DFT results

With SCAN, we obtain for CdPb$_{2}$S$_{4}$Sn (R3m) (same cell size and shape as Pb$_{2}$CdSnSe$_{4}$) a theoretical band-gap energy of 1.24 eV.
Calculations on Cu$_{4}$Pd (P4$_{2}$/m) ((001) biaxial strain, ε = +2.4%) with PBEsol yield a DOS near E$_{F}$ (about ±0.4 eV) of 0.310 states/eV per atom, a total energy per atom referenced to zero strain of 4.803 meV/atom and a half-trace of the in-plane stress tensor (compression negative) of 2.411 GPa.
With HSE06, we obtain for ordered TiSn$_{0.5}$Si$_{1.5}$C$_{3}$ (P1) a heat of formation of 0.44 eV per atom.
With PBEsol, we obtain for AlCo$_{3}$Fe$_{2}$ (P$\bar{3}$m1) an atomic volume of 11.1 Å^3/atom.
Calculations on CaOS (Imm2) with PBEsol yield a hole conductivity effective mass (directional harmonic mean) of 1.175 mₑ.
Calculations on Ir$_{5}$Nb$_{2}$Ta$_{2}$ (Immm) with HSE12 yield an atomic volume of 15.6 Å^3/atom.
Calculations on In6AlSb7 (R3) with r2SCAN yield a lowest ω$_{opt}$(Γ) (< 0 if imaginary) of 47.34 cm-1.
With r2SCAN, we obtain for C16H24I4CuN2 (C2) a total magnetic moment per atom of 0.02 μB/atom.
With PBEsol, we obtain for Ba$_{3}$BiO (Pm$\bar{3}$m) ((111) biaxial strain, ε = +1%) a theoretical band-gap energy of 0.00 eV.
Calculations on Hg2Mg3S4Se (R3m) (+3% shear strain between [11-20] and [0001]) with r2SCAN yield a theoretical band-gap energy of 0.92 eV.
With PBEsol, we obtain for Rh4NiCu (P3m1) a total magnetic moment per atom of 0.25 μB/atom.
With MACE-MPA-0 (machine-learned potential), we obtain for Sc2PtCoGa4 (Amm2) (remark: without LO-TO splitting) an ω$_{max}$(Γ) of 234 cm-1.
Calculations on Sr2RuAlO6 (Fm-3m) with BLYP (remark: not the ground state) yield a DOS near E$_{F}$ (about ±0.2 eV) of 0.325 states/eV per atom, an electron spin polarization in an energy window around E$_{F}$ of 11.80 % and a maximum atom-resolved spin moment of 1.409 μB.
Calculations on C$_{10}$H$_{8}$I$_{2}$N$_{2}$Pt (C2/c) (at 2 GPa) with HSE03 yield a theoretical band-gap energy of 2.14 eV.
With PET-OMat-S (machine-learned potential), we obtain for MoRuCo4 (F-43m) a Voigt–Reuss–Hill shear modulus of 103.9 GPa, a VRH Young's modulus of 253.4 GPa, an elastic stiffness constant C$_{11}$ of 296.4 GPa, an elastic stiffness constant C$_{12}$ of 77.51 GPa, an elastic stiffness constant C$_{44}$ of 100.4 GPa and a polycrystalline Poisson's ratio ν (Hill average) of 0.219.
Calculations on a sheet of Ge4Se3Te with HSE06 yield a theoretical band-gap energy of 1.14 eV.
Calculations on NbPtS$_{6}$Sn (P3m1) (at 2 GPa) with TM yield a DOS near E$_{F}$ (about ±0.2 eV) of 0.266 states/eV per atom.
With PBEsol, we obtain for Al$_{3}$Co$_{2}$W$_{3}$ (P$\bar{6}$2m) a lowest ω$_{opt}$(Γ) (< 0 if imaginary) of 87.26 cm-1.
With r2SCAN, we obtain for ordered FeSbSe$_{0.75}$S$_{0.25}$ (P1) a lattice constant a of 6.052 angstrom, a unit-cell edge length b of 6.157 angstrom, a c-axis length of 6.158 angstrom, a ρ of 7.706 g/cm³, an average nearest-neighbor distance of 2.370 angstrom and a shortest S–neighbor distance in the first coordination shell of 2.222 angstrom.
Calculations on ordered TiCo$_{2}$Ga$_{0.5}$Al$_{0.5}$ (I$\bar{4}$m2) with PBEsol+DMFT yield a largest lasting magnetic moment of any d shell in the paramagnetic regime of 0.294 μB, a maximum equal-time d-shell moment of 1.593 μB and a quasiparticle mass enhancement 1/Z of 1.541.
With r2SCAN, we obtain for NbTi4N5 (I4/mmm) a ρ of 6.027 g/cm³, an average nearest-neighbor distance of 2.106 angstrom, a lattice constant a of 3.026 angstrom, a c-axis length of 21.32 angstrom and an average Nb-site bond length (6 nearest neighbors) of 2.155 angstrom.
Calculations on Fe$_{2}$MnPdPt$_{2}$ (P4mm) with PBEsol (remark: not the ground state) yield a heat of formation of -0.14 eV per atom.
Calculations on BIn$_{4}$NSb$_{4}$ (R3m) with r2SCAN yield a DOS near E$_{F}$ (about ±0.2 eV) of 0.162 states/eV per atom.
Calculations on CMo$_{3}$Si (Cmcm) with PBEsol yield a heat of formation of -0.27 eV per atom.